Calculated properties

We ran r²SCAN+U on trigonal GdMnSbO6 (space group #149) and found that its principal component of the electric field gradient at the gadolinium site is -9.35 ×10²¹ V/m², its asymmetry parameter η of the Gd EFG tensor is 0.01, its Gd quadrupolar coupling constant CQ (absolute value) is 287 MHz, its highest nuclear quadrupole resonance frequency of gadolinium is 144 MHz, its principal component of the electric field gradient at the manganese site is 0.35 ×10²¹ V/m² and its asymmetry parameter η of the Mn EFG tensor is 0.09. When orthorhombic TaSe3 (space group #59) is calculated with r²SCAN+rVV10, the formation energy is -0.67 eV atom⁻¹. We ran r2SCAN on monoclinic La5Ag5Zn2 (space group #12) and found that its lightness (L*) is 82, its redness (a*) is 1, its yellowness (b*) is 11 and its chroma (C*ab) is 11. When Au5Ga4 (space group I4/m) is calculated with r2SCAN, the electron occupation of the 5d subshell per gold atom is 9.6, the Au 5d-band center vs. EF (occupied states) is -5.04 eV, the electron occupation of the 4s subshell per gallium atom is 1.5, the Ga 4s-band center vs. EF (occupied states) is -6.06 eV, the electron occupation of the 4p subshell per gallium atom is 2.0 and the Ga 4p-band center vs. EF (occupied states) is -3.62 eV. We ran r2SCAN on Mg2Rh3Ge2 (space group R3m) and found that its imaginary part of the interband dielectric function at 3 eV is 8.8 and its imaginary part of the interband dielectric function at 5 eV is 7.9. We ran r2SCAN on Fe5Ga3 (space group Cmmm) and found that its average net Bader charge per Fe atom is 0.08 e and its average net Bader charge per Ga atom is -0.14 e. We ran r2SCAN on orthorhombic Yb2CuGe6 (space group #38) and found that its Re εr at 633 nm wavelength is -8.6 and its ε2 at 633 nm is 21. We ran r²SCAN+rVV10 on monoclinic BiAs3S6 (space group #11) and found that its rate of change of the band gap with pressure is 19.3 meV/GPa, its calculated dE_g/d ln V is -0.54 eV, its calculated aV (lowest direct gap) is 0.19 eV and its incompressibility K is 27.9 GPa.